| Crystal | Symmetry | Case | Functional | Remark | E_vac − E_VBM [eV] |
|---|---|---|---|---|---|
| BiSbSe3 | R3m, rhombohedral | freestanding sheet, 1-layer-thick film | HSE06 hybrid DFT | doubtful | 5.99 |